Compound; System; Functional; Remark; Result
single gas-phase pair of neutral Re and Tl atoms; lowest electronic state found, relative to the separate atoms; scalar-relativistic Hartree-Fock; "not checked against measurements; lacks spin-orbit coupling, which matters here"; "interatomic potential at 1.2 Å 148.2 eV; interatomic potential at 1.3 Å 100.1 eV; interatomic potential at 1.4 Å 68.72 eV; interatomic potential at 1.5 Å 47.35 eV; interatomic potential at 1.6 Å 32.60 eV; interatomic potential at 1.8 Å 15.04 eV"
single gas-phase pair of neutral Hf and Tl atoms; lowest electronic state found, relative to the separate atoms; scalar-relativistic LDA; "not checked against measurements; lacks spin-orbit coupling, which matters here"; "interatomic potential at 1.2 Å 131.9 eV; interatomic potential at 1.3 Å 86.52 eV; interatomic potential at 1.4 Å 57.30 eV; interatomic potential at 1.5 Å 38.20 eV; interatomic potential at 1.6 Å 25.04 eV; interatomic potential at 1.8 Å 10.06 eV"
single gas-phase pair of neutral Lu and Pb atoms; lowest electronic state found, relative to the separate atoms; scalar-relativistic LDA; "not checked against measurements; lacks spin-orbit coupling, which matters here"; "interatomic potential at 2 Å 3.310 eV; interatomic potential at 2.2 Å -0.272 eV; interatomic potential at 2.4 Å -1.914 eV; interatomic potential at 2.6 Å -2.525 eV"
single gas-phase pair of neutral Ta and Hg atoms; lowest electronic state found, relative to the separate atoms; scalar-relativistic r²SCAN; not checked against measurements; "interatomic potential at 0.45 Å 7702.6 eV; interatomic potential at 0.5 Å 5399.2 eV; interatomic potential at 0.6 Å 2750.5 eV; interatomic potential at 0.7 Å 1517.5 eV; interatomic potential at 0.8 Å 875.1 eV; interatomic potential at 0.9 Å 521.7 eV"